Calculated properties

DFT (PBEsol) gives beta-CsCl (+2% uniaxial strain along [110], other dimensions held) a strain energy of 1.094 meV atom⁻¹ and an applied uniaxial stress (σ > 0 for tension) of 0.435 GPa.

GFN1-xTB (tight binding) predicts that Al4PAs3 [Pmm2] (+3% biaxial strain in the (001) plane) has a strain energy of 9.246 meV atom⁻¹ and an average of the two in-plane principal stresses (tension taken as positive) of 2.182 GPa.

MACE-MPA-0 (machine-learned potential) gives ZrO2 [Pca21] (+2.4% uniaxial strain along [100]) a strain energy of 5.187 meV atom⁻¹ and an applied uniaxial stress (σ > 0 for tension) of 5.566 GPa.

PET-OMAD-S+D3(BJ) (machine-learned potential) gives CuLiO [I4/mmm] (+1.12% shear strain between [110] and [001]) a strain energy of 0.083 meV atom⁻¹ and a τ_shear of 0.244 GPa.